Q: What does r²SCAN + spin-orbit coupling give for Ir3Co3Nb2 (Pmmm)?
A: The magnetic anisotropy constant is 2.88 MJ/m³ and the magnetic anisotropy energy is 0.65 meV per magnetic atom.